Computed values

Q: What does PET-MAD-S 1.6 (machine-learned potential) give for a (110) slab of RbBi2Br7 (space group P-1) (12.7 Å slab)?
A: The surface energy σ is 0.20 J/m².